amorphous indium gallium zinc oxide with an atomic ratio of In:Ga:Zn = 2:3:1, O atom (bonded to 1 In and 2 Ga; 2.40 Å from the defect) at an O vacancy (charge 0; the missing O was bonded to 1 In and 2 Ga; nearest metals Ga at 1.5 Å, Ga at 1.5 Å, In at 2.3 Å, Ga at 2.7 Å and Ga at 3.5 Å) | LAK on r2SCAN geometries (remark: such values missed their lab check; a learned potential made the glass) | ¹⁷O quadrupolar coupling constant C_Q: 5.19 MHz
amorphous-phase InGaZnO₄, O atom (bonded to 1 In, 1 Ga and 1 Zn; to 1 In, 1 Ga and 2 Zn without the defect; 2.69 Å from the defect) at an O vacancy holding one H (charge -1; as H on metal; the missing O was bonded to 1 In, 1 Ga and 1 Zn; nearest metals Zn at 2.0 Å, In at 2.1 Å, Ga at 2.2 Å, Ga at 2.6 Å and Ga at 2.9 Å) | HSE06 on r2SCAN geometries (remark: such values missed their lab check; a learned potential made the glass; it may ionize in a larger cell; metals trap two of the electrons, and in HSE06 such forms are almost never as stable as charge +1; the sign means little, as η is near 1) | ¹⁷O quadrupolar coupling constant C_Q: 3.47 MHz
amorphous In-Ga oxide (In:Ga = 1:1), O atom (bonded to 4 In; 3.27 Å from the defect) at interstitial H (charge -1; as a hydroxyl; nearest metals Ga at 2.5 Å, In at 2.6 Å, In at 2.8 Å, In at 2.9 Å and In at 3.0 Å) | HSE06 on r2SCAN geometries (remark: such values missed their lab check; a learned potential made the glass; metals trap two of the electrons, and in HSE06 such forms are almost never as stable as charge +1; includes a lasting rearrangement of the glass) | ¹⁷O quadrupolar coupling constant C_Q: 2.36 MHz
amorphous InZnO_x (In/Zn = 5/1), O atom (bonded to 4 In; 3.98 Å from the defect) at an O vacancy (charge 0; the missing O was bonded to 3 In; nearest metals In at 1.9 Å, In at 2.5 Å, In at 2.5 Å, In at 3.1 Å and In at 3.3 Å) | LAK on r2SCAN geometries (remark: such values missed their lab check; a learned potential made the glass; it may ionize in a larger cell) | ¹⁷O quadrupolar coupling constant C_Q: -1.39 MHz
amorphous Ga2O3, O atom (neighbours Ga at 1.77 Å (which has 4 O), Ga at 1.89 Å (5 O), Ga at 1.96 Å (3 O); 3.34 Å from the defect) at an O vacancy holding one H (charge -1; as H on metal; the missing O was bonded to 3 Ga; nearest metals Ga at 1.7 Å, Ga at 1.9 Å, Ga at 2.3 Å, Ga at 3.4 Å and Ga at 3.6 Å) | LAK on r2SCAN geometries (remark: such values missed their lab check; a learned potential made the glass; metals trap two of the electrons, and in HSE06 such forms are almost never as stable as charge +1) | ¹⁷O quadrupolar coupling constant C_Q: 4.57 MHz | electric field gradient asymmetry parameter: 0.44
amorphous In-Ga-Zn oxide (In:Ga:Zn = 2:1:1), O atom (bonded to 3 In; 2.82 Å from the defect) at an O vacancy holding one H (charge -1; as H on metal; the missing O was bonded to 3 In and 1 Zn; nearest metals In at 2.0 Å, In at 2.1 Å, Zn at 2.3 Å, In at 2.5 Å and Zn at 3.3 Å) | HSE06 on r2SCAN geometries (remark: such values missed their lab check; a learned potential made the glass; it may ionize in a larger cell; metals trap two of the electrons, and in HSE06 such forms are almost never as stable as charge +1; includes a lasting rearrangement of the glass) | ¹⁷O quadrupolar coupling constant C_Q: 5.66 MHz
amorphous indium gallium zinc oxide with an atomic ratio of In:Ga:Zn = 10:1:1, O atom (bonded to 4 In; to 3 In without the defect; 3.88 Å from the defect) at an O vacancy (charge +2; the missing O was bonded to 4 In; nearest metals In at 2.3 Å, In at 2.4 Å, In at 2.4 Å, In at 2.8 Å and In at 3.4 Å) | HSE06 on r2SCAN geometries (remark: such values missed their lab check; a learned potential made the glass) | ¹⁷O quadrupolar coupling constant C_Q: 3.37 MHz
amorphous indium gallium zinc oxide with an atomic ratio of In:Ga:Zn = 1:1:2, O atom (bonded to 2 In and 2 Zn; 3.44 Å from the defect) at interstitial H (charge +1; as a hydroxyl; nearest metals Zn at 2.4 Å, Zn at 2.6 Å, Zn at 2.9 Å, In at 2.9 Å and In at 3.4 Å) | HSE06 on r2SCAN geometries (remark: such values missed their lab check; a learned potential made the glass) | ¹⁷O quadrupolar coupling constant C_Q: 2.06 MHz
amorphous In-Ga-Zn oxide (In:Ga:Zn = 3:1:2), O atom (bonded to 2 In and 1 Zn at 2.01 to 2.14 Å), defect-free, quenched sample 7 | HSE06 on r2SCAN geometries (remark: such values missed their lab check; a learned potential made the glass; the sign means little, as η is near 1) | ¹⁷O quadrupolar coupling constant C_Q: 3.36 MHz
amorphous indium gallium zinc oxide with an atomic ratio of In:Ga:Zn = 5:1:6, O atom (bonded to 2 In and 1 Ga; 3.36 Å from the defect) at interstitial H (charge +1; as a hydroxyl; nearest metals Zn at 2.5 Å, Zn at 2.6 Å, In at 2.6 Å, In at 2.6 Å and In at 2.8 Å) | r2SCAN (remark: such values missed their lab check; a learned potential made the glass) | ¹⁷O quadrupolar coupling constant C_Q: 5.06 MHz | electric field gradient asymmetry parameter: 0.44
amorphous Ga-Zn oxide (Ga:Zn = 5:1), O atom (bonded to 4 Ga; 2.86 Å from the defect) at interstitial H (charge -1; as a hydroxyl; nearest metals Ga at 2.3 Å, Zn at 2.8 Å, Ga at 3.0 Å, Ga at 3.1 Å and Ga at 3.1 Å) | HSE06 on r2SCAN geometries (remark: such values missed their lab check; a learned potential made the glass; metals trap two of the electrons, and in HSE06 such forms are almost never as stable as charge +1) | ¹⁷O quadrupolar coupling constant C_Q: -1.46 MHz
amorphous Ga-Zn oxide (Ga:Zn = 2:1), O atom (bonded to 3 Ga; 3.09 Å from the defect) at an O vacancy (charge +2; the missing O was bonded to 3 Ga; nearest metals Ga at 2.0 Å, Ga at 2.2 Å, Ga at 2.4 Å, Zn at 3.1 Å and Ga at 3.1 Å) | LAK on r2SCAN geometries (remark: such values missed their lab check; a learned potential made the glass) | ¹⁷O quadrupolar coupling constant C_Q: 5.76 MHz
amorphous In-Ga-Zn oxide (In:Ga:Zn = 2:2:1), O atom (bonded to 3 Ga at 1.85 to 2.02 Å), defect-free, quenched sample 5 | r2SCAN (remark: such values missed their lab check; a learned potential made the glass) | ¹⁷O quadrupolar coupling constant C_Q: 4.13 MHz | electric field gradient asymmetry parameter: 0.49
amorphous indium gallium zinc oxide with an atomic ratio of In:Ga:Zn = 3:1:1, O atom (bonded to 2 In and 2 Zn; 3.47 Å from the defect) at an O vacancy holding one H (charge +1; as H on metal; the missing O was bonded to 2 In and 1 Zn; nearest metals In at 1.9 Å, In at 2.2 Å, Zn at 3.0 Å, Ga at 3.2 Å and In at 3.7 Å) | r2SCAN (remark: such values missed their lab check; a learned potential made the glass; includes a lasting rearrangement of the glass) | ¹⁷O quadrupolar coupling constant C_Q: 2.44 MHz | electric field gradient asymmetry parameter: 0.45
amorphous indium gallium zinc oxide with an atomic ratio of In:Ga:Zn = 1:2:1, O atom (bonded to 2 In and 1 Ga at 1.83 to 2.09 Å), pristine, quenched model 1 | r2SCAN (remark: such values missed their lab check; a learned potential made the glass) | ¹⁷O quadrupolar coupling constant C_Q: 5.21 MHz | electric field gradient asymmetry parameter: 0.28
amorphous InZnO_x (In/Zn = 1/5), O atom (bonded to 1 In and 3 Zn at 1.94 to 2.21 Å), pristine, quenched model 1 | LAK on r2SCAN geometries (remark: such values missed their lab check; a learned potential made the glass) | ¹⁷O quadrupolar coupling constant C_Q: -2.28 MHz